First-principles data

| formula | symmetry | system | method | remark | result | measured |
|---|---|---|---|---|---|---|
| Cd3Zn4Se7 | R3 | - | PBEsol | - | formation energy per atom -0.62 eV/atom | - |
| As3Ga4N | Amm2 | lattice parameters set to Al4NAs3 values | PBEsol | - | DOS within ~0.2 eV of EF 0.137 states/eV per atom | - |
| Na2CdSnS4 | I-4 | - | LDA | - | formation energy per atom -0.85 eV/atom | - |
| ordered In0.5Al0.5P0.5Sb0.5 | Cm | - | revTPSS | doubtful: it includes the strain energy of another functional's geometry | formation energy per atom -0.16 eV/atom | - |
| NiW | Cmcm | - | EAM (force field) | without LO-TO splitting | highest Γ-point phonon frequency 265 cm^-1 | - |
| full-Heusler AlCo2Fe | - | -3.6% uniaxial strain parallel to [001] | HSE06 | - | total magnetic moment per atom 1.26 μ_B/atom | unstrained AlCo2Fe (L2_1, Fm-3m): saturation moment per atom = 1.23 μB |
| CuHfS4Y | Imma | - | PET-OMAD-S (machine-learned potential) | - | G_VRH 30.58 GPa; polycrystalline Young's modulus (Hill) 81.13 GPa; VRH Poisson's ratio 0.326; longitudinal wave velocity of the polycrystalline aggregate 4.748 km s⁻¹; transverse wave speed cT in a polycrystalline solid 2.410 km s⁻¹; Debye temperature ΘD from the average sound velocity 292.9 K | - |
| Br2ClInSr | P21/m | - | PBEsol | - | electron effective mass 0.95 mₑ | - |
| Al5Ru3 | P4mm | - | WC | - | DOS within ~0.2 eV of EF 0.599 states/eV per atom | - |
| Au2Ge2Y | I4/mmm | at 6 gigapascals | HSE06 | - | lowest q = 0 optical phonon frequency ν_opt (minus sign if imaginary) 47.52 cm^-1 | - |
| KIF2 | P63/mmc | -3% biaxial strain in the (10-10) plane | HSE06 | - | calculated minimum direct energy gap 3.028 eV; strain-induced change in total energy 4.640 meV per atom; average in-plane normal stress (+ tensile, − compressive) -0.950 GPa | - |
| CsScTe2 | R3m | - | PBEsol | - | Debye temperature ΘD from the average sound velocity 189.6 K | - |
| GaNbO4 | F-43m | - | SCAN+rVV10 | - | formation energy per atom -2.47 eV/atom | - |
| Sr2H4SeS3 | Cm | - | HSE06+D3(BJ) | - | calculated minimum direct energy gap 4.415 eV | - |
| Ag2CdS4Sn | Pm | +4.5% uniaxial strain parallel to [100] | PET-OMat-S (machine-learned potential) | without LO-TO splitting | highest Γ-point phonon frequency 320 cm^-1 | - |
| AlB2-type B2Sc | P6/mmm | -1.5% uniaxial strain parallel to [0001] | PBEsol | - | average strain perpendicular to the loading direction 0.205 % | - |
| SrCu2SiS4 | I-42m | - | PBEsol | - | lowest q = 0 optical phonon frequency ν_opt (minus sign if imaginary) 60.70 cm^-1; mean clamped-ion dielectric constant 7.426; n_avg (long-wavelength limit, mean over directions) 2.725 | - |
| ordered In2CS0.5Se0.5 | I-4 | - | PBEsol | - | elastic stiffness c13 67.31 GPa; elastic stiffness c33 108.0 GPa; elastic stiffness c44 51.35 GPa; VRH Poisson's ratio 0.308; longitudinal wave velocity of the polycrystalline aggregate 4.725 km s⁻¹; transverse wave speed cT in a polycrystalline solid 2.490 km s⁻¹ | - |
| HfRuCuSi2 | I-4m2 | - | PBEsol | - | lowest q = 0 optical phonon frequency ν_opt (minus sign if imaginary) 118.3 cm^-1 | - |
| ordered Cd0.5Hg0.25Zn0.25S | P3m1 | - | Stillinger-Weber (force field) | without LO-TO splitting | highest Γ-point phonon frequency 445 cm^-1 | - |
| Al3AsSb2 | I-4m2 | -1.2% (001) biaxial strain | DD-RSH-CAM | - | calculated minimum direct energy gap 1.536 eV | - |
| HfZr2TiO8 | I-42m | +1% biaxial strain in the (001) plane | PBEsol | without LO-TO splitting | highest Γ-point phonon frequency 720 cm^-1 | - |
| SSeSn3Te3Zn2 | Cm | lattice parameters set to Pb3Zn2SeSTe3 values | HSE06 | - | calculated minimum direct energy gap 1.303 eV | - |
| Zr2Cu3 | P4/nmm | - | MACE-MPA-0 (machine-learned potential) | - | bulk modulus K 113 GPa | - |